Computed values

Q: What does r2SCAN meta-GGA give for monoclinic La$_2$Sc$_4$Sb$_2$S (space group Cm, #8)?
A: The avg. NN distance at the Sb site (8 neighbors) is 3.097 angstrom.